{"formula": "InHf2C MAX phase", "sg": "P6_3/mmc", "xc": "GGA-PBEsol", "volume [Å³/atom]": 17.2}
{"formula": "LiBa2AgBr6", "sg": "R3", "xc": "GGA-PBEsol", "lowest optical phonon at the zone centre (negative if imaginary) [cm⁻¹]": 43.92, "mean electronic relative permittivity": 3.819, "long-wavelength refractive index (mean over directions)": 1.954, "birefringence (extraordinary less ordinary index)": -0.031}